First-principles data

DFT-PBEsol predicts that the band of the antisymmetric C-H stretch of CH3 bonded to C (4 modes per cell) at the reacting site after the step O-H* + Ru(EtCp)(dmpd) → O-Ru(dmpd)* + EtCpH (dmpd = 2,4-dimethylpentadienyl) on Q³ α-cristobalite SiO2(101) surface (4.9 SiOH nm⁻²) (lateral cell size 1.6 nm²) (remark: not checked against measurements; the product may have lower forms; rough, from few k-points) has an IR band intensity per simulation cell (sum over both field directions parallel to the surface) of 22 km/mol.
r2SCAN+rVV10 predicts that the band of the bend of OH bonded to two Al (mixed with the Mo-F stretch of F bonded to Mo; the 4th highest in wavenumber of 4 such; one mode per cell) at the reacting site after the step O-H* + MoF6 → O-MoF5* + HF on hydroxylated α-Al2O3(0001), with 15.3 bridging OH per nm² (1.4 nm² cell) (remark: not checked against measurements; the product may have lower forms; less sure, as it couples to atoms that were held) has an infrared intensity per cell for polarization perpendicular to the surface of 0.2 km/mol.
rev-vdW-DF2 predicts that the band of the bend of CH bonded to two C and two Ru (mixed with the bend of CH bonded to two C and Ru; the highest in wavenumber of 3 such; one mode per cell) at the reacting site after the step RuCp2 → C10H9Ru* + H* (RuCp2 dissociates at a C-H bond of a ring) on clean (0001) surface of ruthenium (lateral cell size 1.0 nm²) (remark: not checked against measurements; the product may have lower forms) has an infrared intensity per cell for polarization perpendicular to the surface of 0.0 km/mol.
DFT-PBEsol gives the band of the Si-N stretch of NH2 bonded to Si (mixed with the motion of the slab's own bonds; the lower in wavenumber of 2 such; one mode per cell) at the reacting site after the step Ru(dmbd)(CO)3 → Ru(dmbd)(CO)2* + CO (dmbd = 2,3-dimethylbutadiene) on β-Si3N4(0001) with NH2 and NH coverages of 6.0 and 6.0 nm⁻² (lateral cell size 1.5 nm²) (remark: not checked against measurements; the product may have lower forms) an infrared intensity per cell for polarization perpendicular to the surface of 16 km/mol.
DFT-PBEsol predicts that the band of the antisymmetric N-H stretch of NH2 bonded to Si (4 modes per cell) at the reacting site before the step N-H* + HfCl4 → N-HfCl3* + HCl on Si(100)-(2×1), with one NH2 and one H on each dimer, and every NH2 on the same side of the row (1.2 nm² cell) (remark: not checked against measurements) has an infrared intensity per cell for polarization perpendicular to the surface of 3.1 km/mol.
DFT-PBEsol gives the band of the antisymmetric Hf-O stretch of O bonded to three Hf and Mo (mixed with the Mo-O stretch of O bonded to three Hf and Mo; the highest in wavenumber of 3 such; one mode per cell) at the reacting site after the step O-MoF5* + H2O → O-MoF4(OH)* + HF (earlier: MoF6 binds at O-H and loses F as HF) on hydroxylated monoclinic HfO2(-111), with 2.3 terminal OH and 2.3 bridging OH per nm² (1.3 nm² cell) (remark: not checked against measurements; other bonds also changed, which the equation doesn't show; the product may have lower forms; less sure, as it couples to atoms that were held) an infrared intensity per cell for polarization perpendicular to the surface of 19 km/mol.
rev-vdW-DF2 predicts that the band of the O-H stretch of OH bonded to two Zr (3 modes per cell) at the reacting site before the step O-H* + MoO2Cl2 → O-MoO2Cl* + HCl on hydroxyl-covered monoclinic ZrO2(001) with 7.5 bridged OH groups per nm² (lateral cell size 1.1 nm²) (remark: not checked against measurements) has an infrared intensity per cell for polarization perpendicular to the surface of 29 km/mol.
DFT-PBEsol predicts that the band of the umbrella of CH3 bonded to N (one mode per cell) at the reacting site after the step Ge-H* + Hf(NEtMe)4 → Ge-NEtMe* + HfH(NEtMe)3 on H-saturated Ge(100)-2×1 (two H per dimer, one on each Ge) (lateral cell size 1.3 nm²) (remark: not checked against measurements; the product may have lower forms) has an infrared intensity per cell for polarization perpendicular to the surface of 0.4 km/mol.
DFT-PBEsol predicts that the band of the symmetric Ru-C stretch of CH bonded to two C and Ru (mixed with the symmetric Mo-Ru stretch of Ru bonded to five C and four Mo; one mode per cell) at the reacting site after the step RuCp2 → Ru(C5H5)* + C5H5* on clean (110) surface of molybdenum (lateral cell size 1.1 nm²) (remark: not checked against measurements; the product may have lower forms) has an infrared intensity per cell for polarization perpendicular to the surface of 0.0 km/mol.
rev-vdW-DF2 gives the band of the bend of OH bonded to Ga and In (the higher in wavenumber of 2 such; one mode per cell) at the reacting site before the step O-ZrCl3* + H2O → O-ZrCl2(OH)* + HCl (earlier: ZrCl4 binds at O-H and loses Cl as HCl) on a-InGaZnO4 terminated by OH at an areal density of 6.9 nm⁻² (lateral cell size 1.2 nm²) (remark: not checked against measurements; one small patch, and a learned potential made the glass; other bonds also changed, which the equation doesn't show) an infrared intensity per cell for polarization perpendicular to the surface of 5.2 km/mol.
rev-vdW-DF2 gives the band of the symmetric N-C stretch of CH3 bonded to N (one mode per cell) at the reacting site after the step SiMe3(NMe2) → SiMe3* + NMe2* on bare InAs(110) (1.6 nm² cell) (remark: not checked against measurements; the product may have lower forms) an infrared intensity per cell for polarization perpendicular to the surface of 13 km/mol.